Simulation summary

Formula; Space group; Case; Functional; Result
TaWS3Te; P3m1; neutral Te-on-W antisite, 24-atom cell; LDA; D(E) averaged from about 0.4 eV below to about 0.4 eV above E_F 0.488 states/eV per atom
Al₄NiCoRh₂; P4/mmm, no. 123; -; PBEsol; "D(E) averaged from about 0.4 eV below to about 0.4 eV above E_F 0.471 states/eV per atom; degree of spin polarisation around E_F 5.05 %; maximum local spin moment 0.203 Bohr magnetons"
Al₃Cu; C2/m, no. 12; neutral copper vacancy (V_Cu), supercell size: 48 atoms; vdW-DF-cx; D(E) averaged from about 0.4 eV below to about 0.4 eV above E_F 0.344 states/eV per atom
HfTiSi4; Pm; -; rev-vdW-DF2; D(E) averaged from about 0.4 eV below to about 0.4 eV above E_F 0.288 states/eV per atom
ordered Hf₀.₅Ti₀.₅GeSi; F222, no. 22; -; PBE; D(E) averaged from about 0.4 eV below to about 0.4 eV above E_F 0.355 states/eV per atom
NbTa₂C₃; P3̄m1, no. 164; -; LDA; D(E) averaged from about 0.4 eV below to about 0.4 eV above E_F 0.325 states/eV per atom
FeMnV₂; P4/mmm, no. 123; -; PBE; "D(E) averaged from about 0.4 eV below to about 0.4 eV above E_F 0.899 states/eV per atom; degree of spin polarisation around E_F 33.13 %; maximum local spin moment 0.923 Bohr magnetons"
ordered NiAl₀.₇₅In₀.₂₅; Im3̄m, no. 229; substitutional gallium impurity at the indium site (Ga_In), 1 of 4 replaced; r2SCAN; D(E) averaged from about 0.4 eV below to about 0.4 eV above E_F 0.446 states/eV per atom